Crystal & Space group & System & Theory & Remark & Change in work of separation per S solute atom vs. the undoped crystal, without surface relaxation [eV] & Maximum traction under rigid separation (estimated at the r2SCAN peak-traction opening) [GPa] & Relative change in peak traction compared with the pure crystal, estimated at the r2SCAN peak opening [%] \\
\hline
cobalt disilicide & #225 & cleavage along a (111) plane doped with S at Si sites, fluorite-type structure, 2.05 S per nm² or 1 per 4 primitive cells of the plane, neutral cell, cut between atomic planes 1.53 Å apart, with Si outermost on both sides & r²SCAN+rVV10 on r²SCAN geometries & not checked against measurements & -1.86 & 27.5 & -13.5 \\